## Al-terminated RuAl(100) with 14.9 Al per nm² preadsorbed plus adsorbed atomic H, surface cell area 1.07 nm²
optB88-vdW//rev-vdW-DF2 results
remark: the same calculation in rev-vdW-DF2 missed its lab check on clean surfaces; the layer is metastable
E_f [reference species: H2(g)]: -0.17 eV
adsorption energy penalty vs. the clean surface (positive = weaker binding): 0.07 eV

## V_O in amorphous In-Sn-O (In:Sn = 5:1 at. ratio), averaged over sites, Fermi level at E_C, chemical potential from ½O2
HSE06 (relaxed in HSE06) results
remark: a learned potential made the glass; not checked against measurements
charged-state formation energy (q = +2): 1.62 eV